Computed values

transition-state theory on HSE06-D3(BJ)//r²SCAN+rVV10 with a ωB97M-V cluster correction run on α-cristobalite SiO2(101) with 4.9 single silanols per nm², reaction O-H* + SiF4 → O-SiF3* + HF (first ligand exchange), 1.63 nm² cell (remark: r2SCAN+rVV10 missed its lab check on barriers) finished: log_10 r for barrier crossing from the gas phase (r in s⁻¹ per unoccupied site, p = 1 Torr, T = 100 °C) = -6.7, log_10 r for barrier crossing from the gas phase (r in s⁻¹ per unoccupied site, p = 1 Torr, T = 200 °C) = -5.2, log_10 r for barrier crossing from the gas phase (r in s⁻¹ per unoccupied site, p = 1 Torr, T = 300 °C) = -4.2, log_10 r for barrier crossing from the gas phase (r in s⁻¹ per unoccupied site, p = 1 Torr, T = 400 °C) = -3.5, common logarithm of the rate coefficient in s⁻¹ for reaction from the adsorbed state at T = 100 °C = 0.0, common logarithm of the rate coefficient in s⁻¹ for reaction from the adsorbed state at T = 200 °C = 2.3
PBEsol run on Bi-segregated Mo(110)/Ru(0001) coincidence interface, solute coverage 1 atom per 1.05 nm², 15:16 coincidence cell, 24.7° rotation, Ru strained 3% and 0.9% (remark: the same calculation in r2SCAN missed its lab check; an idealized interface, with no sites tried inside the Ru) finished: Rice-Wang embrittlement energy per solute atom, signed negative for embrittlers and positive for cohesion enhancers, solute ending up on the Ru fracture surface = -3.15 eV